Simulation summary

crystal, space group, method, calculated Eg [eV]
HfNbTi2N4, Cmmm, HISS, 0.0